Calculated properties

| Crystal | Space group | Functional | Electron-phonon resistivity at 300 K [micro-ohm cm] |
|---|---|---|---|
| Pd3NaH2 | #123 | r²SCAN | 18.1 |